Computed values

## Ba10Gd2Y3Cu15O35 [P2/m]
r²SCAN results
shear modulus μ: 66 GPa
Young's modulus of elasticity: 168 GPa